First-principles data

With PBE, we obtain for PbZrBa2O6 [P4/mmm] an effective mass of electrons of 0.29 m_0.

With PBE, we obtain for half-Heusler BiCoZr (+1.5% (110) biaxial strain) an E(ε) − E(0) of 5.653 meV per atom and an average in-plane stress (tensile positive) of 3.025 GPa.